formula	symmetry	theory	result
HfMnGa2	Pnma, No. 62	r²SCAN	DOS at E_F 0.51 per eV per atom
K3NaV2O7	C2/m	r2SCAN + SOC	spin-splitting energy ΔE (VB) 0.00 meV; spin-splitting coefficient α_VB 0.00 eV Å; spin-splitting energy ΔE (CB) 0.00 meV; conduction band spin splitting parameter α_c 0.00 eV Å